Computed values

With PBE+D3(BJ), we obtain for t-Te (ε_[11̄00] = -4.5%, uniaxial) a length of lattice vector a of 4.184 angstrom, a cell length c of 6.041 angstrom, a calculated density of 6.740 g/cc, an avg. NN distance r_NN of 2.918 angstrom, a d_min(Te–first shell) of 2.918 angstrom and a maximum first-shell bond length around tellurium of 2.929 angstrom. As measured, unstrained Te (hexagonal A8, P3121) has a = 4.457, c = 5.926 Å. As measured, unstrained Te (hexagonal, P3121) has a density of 6247 kg/m³. Calculations on V2SnGeH2 [Pmm2] with PW91 yield a density of states within about 0.2 eV of the Fermi energy of 0.511 states/eV per atom.